ZrPtS₂Se₂ (space group Pm) / rev-vdW-DF2 / formation energy per atom: -0.91 eV per atom